Calculated properties

pyridine adsorbed on bare tetragonal W2N(001), of the β-Mo2N type, molecular adsorption, coverage 0.68 nm⁻² | rev-vdW-DF2 (remark: the surface is metastable, as it has a lower form) | shortest bond from adsorbate N to surface W 2.09 Å
NH2 adsorbed on bare WC(0001), ending in W, coverage 1.14 per nm², intact | RPBE (remark: at best metastable, as a reacted form is lower in r2SCAN+rVV10) | shortest bond from adsorbate N to surface W 2.16 Å